{"compound": "Ti3Cr2Ga6", "space_group": "Pmmn", "method": "DFT (r2SCAN)", "N_3d(EF) of Ti in states/(eV·Ti atom)": 1.32, "N_3d(EF) of Cr in states/(eV·Cr atom)": 0.92, "N_4s(EF) of Ga in states/(eV·Ga atom)": 0.027, "N_4p(EF) of Ga in states/(eV·Ga atom)": 0.19}
{"compound": "AgZrGe2O7", "space_group": "C2", "method": "DFT (r2SCAN)", "CBM effective mass [m0]": 8.80}
{"compound": "K3NdAc2Te6", "space_group": "C2/m", "method": "r²SCAN+rVV10", "remark": "4f levels left out", "theoretical energy band gap [eV]": 1.92}
{"compound": "PdAg2", "space_group": "C2/m", "method": "DFT (r2SCAN)", "bulk modulus B0 [GPa]": 127}
{"compound": "Sr3Fe2TiO9", "space_group": "P-3m1", "method": "r²SCAN+U", "distance between the nearest iron and oxygen atoms [angstrom]": 1.92, "distance between the nearest titanium and oxygen atoms [angstrom]": 1.95, "distance between the nearest strontium and oxygen atoms [angstrom]": 2.72}
{"compound": "C12H7F4I2NO", "space_group": "P-1", "method": "r²SCAN+rVV10 shifted to the HSE06 gap", "static index of refraction (electronic only)": 1.83, "electronic part of the relative permittivity (εel)": 3.36, "n at 589 nm": 1.89, "double refraction at long wavelengths": 0.342, "optical anisotropy Δn (589 nm)": 0.394, "Vd": 18}
{"compound": "LiBi3S5", "space_group": "C2/m", "method": "r²SCAN + spin-orbit coupling", "energy separation of the spin-split valence bands [meV]": 0.00, "k-linear spin-splitting coefficient of the valence band [eV Å]": 0.00, "SOC-induced conduction-band spin splitting [meV]": 0.00, "coefficient α of the linear-in-k spin splitting in the conduction band [eV Å]": 0.00}
{"compound": "Ba3In(BO3)3", "space_group": "R-3", "method": "DFT (r2SCAN)", "CBM effective mass [m0]": 0.67}